DFT results

- alpha-quartz silica (No. 154), Zn_Si, charge -2: r2SCAN avg. Bader charge (4 O sites, 1.9 Å from defect center) -1.52 e, avg. Bader charge (4 Si sites, 3.1 Å from defect center) 3.23 e, avg. Bader charge (5 O sites, 3.5 Å from defect center) -1.63 e, q_Bader(O) for one atom 3.6 Å from the defect center -1.63 e, q_Bader(O) for one atom 4.0 Å from the defect center -1.63 e
- glassy InGaZnO₄, Zn atom (neighbours O at 1.91, 1.91 and 2.06 Å; nearest metal Ga at 3.05 Å; 2.19 Å from the defect) at an O vacancy (charge +2; the missing O was bonded to 1 In and 3 Zn; nearest metals Zn at 2.2 Å, In at 2.2 Å, Zn at 2.4 Å, Zn at 2.5 Å and Zn at 3.3 Å): r2SCAN (remark: not checked against measurements; a learned potential made the glass; without the cell's charged background, about 0.2 eV higher per unit of positive charge; with the core hole its sign may differ) initial-state Zn 1s core-level binding energy shift relative to the Zn average in the defect-free film 1.20 eV, initial-state ΔBE(Zn 1s) vs. the same atom without the defect 1.15 eV
- star-C4 adsorbed on Mo(110), star-C4: three bare carbon atoms around a fourth: rev-vdW-DF2 d(C_ads–Mo_surf), shortest 2.08 Å, d_max(C-C) within the adsorbate 1.51 Å
- amorphous In-Ga-Zn-O (In:Ga:Zn = 3:1:1), 12 non-hydroxyl O atoms (those within 4 Å of the defect) at interstitial H (charge -1; as a hydroxyl; nearest metals In at 2.4 Å, In at 2.5 Å, In at 2.9 Å, Ga at 2.9 Å and Ga at 3.3 Å): r2SCAN (remark: not checked against measurements; a learned potential made the glass; metals trap two of the electrons, and in HSE06 such forms are almost never as stable as charge +1; without the cell's charged background, about 0.2 eV higher per unit of positive charge) mean O 1s ΔBE (initial state, same atoms, defective minus defect-free) -0.07 eV
- trifluoroacetylacetone (enol) adsorbed on bare cubic TaN(100), distorted, coverage 0.65 per nm², intact: r2SCAN+rVV10 (remark: the thin slab distorts; the surface is metastable, as it has a lower form) length of the shortest adsorbate-to-surface C-Ta bond 2.33 Å, length of the shortest adsorbate-to-surface O-Ta bond 2.09 Å, largest Δd(C-O) on adsorption 0.192 Å, largest change in d(C–C) from the free to the adsorbed molecule 0.140 Å, largest Δd(O-H) on adsorption -0.048 Å
- gas-phase dissociative electron attachment e⁻ + Ti(OtBu)2 → Ti(OtBu)⁻ + OtBu: ωB97M-V//ωB97X-D3(BJ) (remark: not checked against measurements) thermochemical threshold at 0 K 4.21 eV
- NH₂/NH-terminated amorphous Si₃N₄ (4.3 NH₂/nm², 4.3 NH/nm²), reaction Mo(CO)6 → Mo(CO)5* + CO at a full inhibitor layer of methanesulfonic acid (bound by MeSO3H + NH2* → CH3SO3* + NH3; 3.4 per nm²), less one molecule per cell,, 1.16 nm² cell, gas at 10 Pa: transition-state theory on r2SCAN+rVV10 (remark: not checked against measurements; its edge-sharing tetrahedra may be unusually reactive; one patch of a glass that a learned potential made; the slab has a lower form; with estimated vibrations) Arrhenius activation energy of the surface reaction starting from the adsorbed state at 250 °C 1.50 eV, log10 of the first-order pre-exponential factor for reaction of the adsorbed species in s⁻¹ at 250 °C 12.1, log10 of the rate constant from the adsorbed state in s⁻¹ at 250 °C -2.4, log10 of the backward rate constant (s⁻¹) at 250 °C 7.3, log10 of the reactive sticking coefficient at 250 °C -13.2
- H₂ adsorbed on hydroxylated β-Ga₂O₃(010) with 5.8 terminal OH and 5.8 bridging OH per nm², coverage 0.73 per nm², intact: HSE06-D3//r2SCAN+rVV10 (remark: not checked against measurements) adsorbate binding energy Eb (more negative = stronger binding) -0.12 eV